DFT results

HSE06 run on LaScAg2Cd2P4 (space group P3m1), 1 + 1 superlattice finished: formation energy per atom = -0.70 eV atom⁻¹